rev-vdW-DF2 run on Ti(N(CH3)2)2(CH3)Cl adsorbed on Al-terminated Al3Ti(110) finished: shortest bond from adsorbate Ti to surface Ti = 2.79 Å, shortest bond from adsorbate Ti to surface Al = 2.79 Å, shortest bond from adsorbate C to surface Al = 2.19 Å, shortest bond from adsorbate N to surface Al = 1.98 Å, shortest bond from adsorbate Cl to surface Al = 2.44 Å, Ti-C bond length within the adsorbate = 2.31 Å